{"formula": "Pb7HgPd4", "sg": "P-43m, no. 215", "xc": "r2SCAN, for the best-conducting or the mean polarisation", "E_pl of the lowest plasmon mode (best-conducting or average polarization) [eV]": 11.79}
{"formula": "IrYSe3", "sg": "Cmcm, no. 63", "xc": "r²SCAN", "ρ_calc [g cm⁻³]": 8.35, "energy above the convex hull of competing phases [meV per atom]": 79, "cohesive energy [eV atom⁻¹]": 4.97}
{"formula": "HgSbO3", "sg": "P-31m, no. 162", "xc": "HSE06", "computed minimum direct band gap [eV]": 2.21, "ρ_calc [g cm⁻³]": 6.71}
{"formula": "PtLaH4", "sg": "Immm, no. 71", "xc": "r2SCAN+rVV10", "ω_p,max [eV]": 4.20, "maximum-to-median ratio of the three principal plasma frequencies": 1.4}
{"formula": "K3MoO3F3", "sg": "R3", "xc": "r²SCAN", "heat of formation [eV atom⁻¹]": -2.67}
{"formula": "TiPb2O4", "sg": "Fmm2, no. 42", "xc": "r2SCAN+rVV10", "V/N [Å3/atom]": 14.3}
{"formula": "MoK2O3F2", "sg": "Pna21, no. 33", "xc": "r2SCAN, for one domain at 0 K", "absolute value of the piezoelectric charge constant d_33 along the c axis [pC/N]": 15.5}
{"formula": "ZrHS", "sg": "P4/nmm", "xc": "r²SCAN", "heat of formation [eV atom⁻¹]": -1.17}